DFT results

Te74As16Ga10 glass
functional: r²SCAN+rVV10
remark: a learned potential made the glass
harmonic phonon specific heat at 500 K: 0.218 kJ/(kg K)
harmonic phonon specific heat at 600 K: 0.218 kJ/(kg K)

SnO2-In2O3-Ga2O3-WO3 glass (molar ratio 41.9:20.3:14.9:23)
functional: r²SCAN+rVV10
remark: a learned potential made the glass
harmonic phonon specific heat at 100 K: 0.162 kJ/(kg K)
harmonic phonon specific heat at 150 K: 0.236 kJ/(kg K)
harmonic phonon specific heat at 200 K: 0.293 kJ/(kg K)
harmonic phonon specific heat at 250 K: 0.336 kJ/(kg K)
harmonic phonon specific heat at 300 K: 0.368 kJ/(kg K)
harmonic phonon specific heat at 400 K: 0.409 kJ/(kg K)

SiO2-Y2O3-Al2O3-B2O3 glass (molar ratio 60.1:18.2:16.8:4.9)
functional: r²SCAN+rVV10
remark: a learned potential made the glass
harmonic phonon specific heat at 100 K: 0.231 kJ/(kg K)
harmonic phonon specific heat at 150 K: 0.362 kJ/(kg K)
harmonic phonon specific heat at 200 K: 0.469 kJ/(kg K)
harmonic phonon specific heat at 250 K: 0.556 kJ/(kg K)
harmonic phonon specific heat at 300 K: 0.626 kJ/(kg K)
harmonic phonon specific heat at 400 K: 0.728 kJ/(kg K)

Te48Se24Sb15Ge13 glass
functional: r²SCAN+rVV10
remark: a learned potential made the glass
harmonic phonon specific heat at 500 K: 0.228 kJ/(kg K)
harmonic phonon specific heat at 600 K: 0.229 kJ/(kg K)

Ni82Co12P6 glass
functional: r2SCAN meta-GGA
remark: a learned potential made the glass; some cells are partly ordered
harmonic phonon specific heat at 100 K: 0.240 kJ/(kg K)
harmonic phonon specific heat at 150 K: 0.322 kJ/(kg K)
harmonic phonon specific heat at 200 K: 0.364 kJ/(kg K)
harmonic phonon specific heat at 250 K: 0.387 kJ/(kg K)
harmonic phonon specific heat at 300 K: 0.401 kJ/(kg K)
harmonic phonon specific heat at 400 K: 0.416 kJ/(kg K)

Si0.65La0.35O0.48N0.9 glass
functional: r²SCAN+rVV10
remark: a learned potential made the glass
harmonic phonon specific heat at 500 K: 0.562 kJ/(kg K)
harmonic phonon specific heat at 600 K: 0.592 kJ/(kg K)

Al2O3-Nb2O5 glass (molar ratio 56:44)
functional: r²SCAN+rVV10
remark: a learned potential made the glass
harmonic phonon specific heat at 500 K: 0.720 kJ/(kg K)
harmonic phonon specific heat at 600 K: 0.752 kJ/(kg K)

N30Si20Ta50 glass
functional: r2SCAN meta-GGA
remark: a learned potential made the glass
harmonic phonon specific heat at 100 K: 0.109 kJ/(kg K)
harmonic phonon specific heat at 150 K: 0.147 kJ/(kg K)
harmonic phonon specific heat at 200 K: 0.173 kJ/(kg K)
harmonic phonon specific heat at 250 K: 0.192 kJ/(kg K)
harmonic phonon specific heat at 300 K: 0.205 kJ/(kg K)
harmonic phonon specific heat at 400 K: 0.221 kJ/(kg K)